Task: estimate the r2SCAN+rVV10 result for Nb substituting for Ti (Nb_{Ti}) in monoclinic ordered Hf0.5Ti0.5Cl4 (No. 3) (1 of 4 replaced) (remark: doubtful: it includes the strain energy of another functional's geometry).
Answer: substitution energy 1.8 eV

Task: estimate the PBE result for Co2NiSi6 (P-3m1).
Answer: density of states N(E) averaged over approximately EF ± 0.4 eV 0.246 states/eV per atom

When Si0.5Ge0.5 (alloy, amorphous) is measured, the optical gap is 1.45 eV (film, hydrogenated a-Si,Ge:H, about 50 at.% Ge, glow discharge, Tauc plot).
Task: estimate the GLLB-SC result for zinc-blende Si0.5Ge0.5(110) (9.9 Å film with H-terminated surfaces).
Answer: calculated E_gap 1.8 eV

In the lab, GaP0.5As0.5 (alloy, F-43m) shows a smallest direct gap of 2.04 eV (polycrystal, 1e+17 carriers per cm³, 300 K, electroreflectance).
Task: estimate the PBE result for CuPt-ordered GaP0.5As0.5.
Answer: calculated smallest valence-to-conduction band gap at the same k-point 0.640 eV

Task: estimate the rSCAN result for orthorhombic Ta2NbWO8 (No. 47) (remark: doubtful: it includes the strain energy of another functional's geometry).
Answer: formation energy referenced to the Pmmm phases of TaNbO4 and TaWO4 7.843 meV per atom

Task: estimate the PBEsol result for cubic Ag2CoSn(110) (No. 216) (4.5-Å-thick slab).
Answer: specific surface energy 0.9 J/m2

Q: What does SevenNet-0+D3(BJ) (machine-learned potential) give for monoclinic BiSbSe2Te (No. 10)?
A: The atomic volume is 29 Å^3/atom.

Q: What does optB88-vdW give for C substituting for N (C_{N}) (next to 3 Hf and 3 Ti) in rhombohedral ordered Hf0.4Ti0.6N (No. 166) (20% C-doped)?
A: The density of states N(E) averaged over approximately EF ± 0.4 eV is 0.352 states/eV per atom.

Q: What does optB86b-vdW give for rock-salt SnSe (No. 225) (remark: doubtful: the k-points may have missed a band edge, or a crossing of bands)?
A: The calculated E_LUMO − E_HOMO is 0.077 eV.

Task: estimate the LDA result for Si substituting for Ga (Si_{Ga}) in rhombohedral ordered In1.5Ga0.5O3 (No. 146) (1 of 4 replaced).
Answer: substitution energy -1.3 eV

Q: What does r2SCAN+rVV10 give for a neutral Ti vacancy in rock-salt TiC (Fm-3m) (32-atom cell, Ti-rich) (remark: doubtful: it includes the strain energy of another functional's geometry)?
A: The formation energy E_f is 9.3 eV.

Q: What does PET-OMat-S+D3(BJ) (machine-learned potential) give for a sheet of Ga2SeS (Cm) (1 layer)?
A: The cleavage energy is 0.3 J/m2.

Task: estimate the r2SCAN result for tetragonal Y3Al2(100) (No. 136) (8.2-Å-thick slab).
Answer: density of states N(E) averaged over approximately EF ± 0.2 eV 1.089 states/eV per atom

Q: What does PBE give for the (010) surface of GeSnO4 (Cmmm) (13.1 Å film)?
A: The calculated E_gap is 1.0 eV.

Task: estimate the PBE result for a neutral missing Sc atom (v_{Sc}) (site 3 of 3) in orthorhombic YSc3InN5 (No. 44) (vs. pure elements, 30 atoms/cell) (remark: doubtful: it includes the strain energy of another functional's geometry).
Answer: formation energy E_f 8.6 eV

Q: What does LDA give for Hf substituting for Ta (Hf_{Ta}) in tetragonal TiTaCo6 (No. 123) (1 of 4 replaced)?
A: The density of states N(E) averaged over approximately EF ± 0.4 eV is 1.222 states/eV per atom.

Q: What does PET-MAD-S 1.6 (machine-learned potential) give for a neutral missing Se atom (v_{Se}) (site 2 of 3) in orthorhombic Zn5SSe3Te (No. 44) (vs. pure elements, 30 atoms/cell)?
A: The formation energy E_f is 4.1 eV.

Q: What does AM05 give for a neutral Mn vacancy (12-fold site) in Mn6SnBi (P-6m2) (24-atom cell, from the pure elements) (remark: doubtful: it includes the strain energy of another functional's geometry)?
A: The formation energy E_f is 0.8 eV.

Q: What does PBE give for a neutral missing Sb atom (v_{Sb}) in cubic ordered InSb0.25P0.75 (No. 215) (vs. pure elements, 32 atoms/cell) (remark: doubtful: it includes the strain energy of another functional's geometry)?
A: The formation energy E_f is 1.5 eV.

Q: What does r2SCAN+D3(BJ) give for a 2D sheet of monoclinic Sb3GaSe4Te2 (No. 8) (1-layer slab)?
A: The E_form is -0.2 eV per atom.

Q: What does HSE06@PBE give for tetragonal HfZr2SiO8 (No. 82)?
A: The calculated width of the largest electronic gap close to EF is 6.202 eV and the calculated E_LUMO − E_HOMO is 6.202 eV.

Q: What does rSCAN give for monoclinic ZrO2(001) (10.6-Å-thick slab)?
A: The ionisation energy is 7.5 eV.

Task: estimate the PBEsol result for AgRh (P4/mmm).
Answer: orientationally averaged ρλ figure of merit 5.986 10⁻¹⁶ Ω m², basal-plane resistivity scaling figure of merit (ρ0λ) 5.332 10⁻¹⁶ Ω m² and product of resistivity and electron mean free path along the c direction 7.931 10⁻¹⁶ Ω m²

Q: What does PBE give for trigonal NbMoCN (No. 156)?
A: The lattice parameter a is 2.950 Å and the c is 11.48 Å.